Simulation summary

Formula & Symmetry & Case & Functional & Seebeck coefficient at 900 K (doping 1e+18 per cm³) [μV/K] & Seebeck coefficient at 900 K (doping 1e+19 per cm³) [μV/K] & Seebeck coefficient at 900 K (doping 1e+20 per cm³) [μV/K] & Seebeck coefficient at 900 K (doping 1e+21 per cm³) [μV/K] \\
\hline
Zn3TeS2 & Cc, no. 9 & valence-band holes & HSE06 with spin–orbit coupling & 670 & 473 & 281 & 117 \\